crystal; symmetry; case; method; DOS within ~0.2 eV of EF [states/eV per atom]; mean magnitude of the group velocity on the Fermi surface [10⁵ m/s]
Ca2P; R-3m; -1% isotropic strain within the (0001) plane; WC; 0.592; 3.017